Calculated properties

r2SCAN run on monoclinic GeTaO4 (Cc) finished: volume = 12 A^3/atom
r2SCAN+rVV10 run on rhombohedral MnS2 (manganese disulfide) (R-3m) finished: site magnetic moment (max.) = 2.92 μB, net magnetization = 0.00 T, E(lowest non-FM order) − E(FM) = -5 meV per magnetic atom [experiment: MnS2 (pyrite, Pa-3): ordered moment 5 μB (for Mn)]
r2SCAN+rVV10 run on orthorhombic Au2ZrAsP (Pmm2) finished: net spin moment = 0.0 Bohr magnetons per atom
r2SCAN run on orthorhombic CrSi3 (Pnma) finished: E_form = 0.0 eV atom⁻¹
r2SCAN run on YSc2Ge (P42/n) finished: volume = 24 A^3/atom
r2SCAN run on LiCu3Ti2O6 (C2/m), (13-1) surface finished: surface energy = 0.7 J/m2
r2SCAN+U run on orthorhombic W2TiO6 (Pnnm) finished: mass per unit volume = 8.39 g/cm3, decomposition energy ΔE_d (compound minus competing phases) = 16 meV per atom
r2SCAN run on triclinic TaBa2O5 (P-1) finished: mass per unit volume = 7.13 g/cm3, decomposition energy ΔE_d (compound minus competing phases) = 39 meV per atom, cohesive energy = 6.30 eV atom⁻¹
r2SCAN+U run on hexagonal Rh6FeCu5O13 (P-6m2) finished: compression modulus = 191 GPa
r2SCAN run on MgAl2TiO6 (Pna21) finished: volume = 10 A^3/atom
r2SCAN+U run on LiMnO2 (I41/a) finished: largest altermagnetic splitting between spin-up and spin-down bands = 0.32 eV, mean altermagnetic band splitting = 0.062 eV, energy of the lowest non-altermagnetic order relative to the lowest altermagnetic order = 8.6 meV per magnetic atom
r2SCAN+rVV10 run on monoclinic Pb5O4 (C2/m) finished: E_form = -1.0 eV atom⁻¹
r2SCAN+rVV10 run on monoclinic Zr2YTe3 (C2/m) finished: net spin moment = 0.0 Bohr magnetons per atom
HSE06 run on monoclinic Co2Mn3SiO12H2 (P2/m) finished: calculated bandgap = 1.8 eV
r2SCAN run on monoclinic PbSb2Te4 (C2/m), spin-restricted finished: volume = 37 A^3/atom
HSE06 run on trigonal WIn2O6 (P321) finished: calculated bandgap = 4.2 eV